crystal  system  theory  remark  d_Si-N (new bond, product state) [angstrom]
amorphous Si3N4 with 4.3 NH2 and 4.3 NH per 100 Å² of surface  reaction NH2* + toluidine → C7H8N* + NH3 (toluidine = p-toluidine), surface cell area 1.16 nm²  r2SCAN+rVV10  its edge-sharing tetrahedra may be unusually reactive; one patch of a glass that a learned potential made; the slab has a lower form  1.72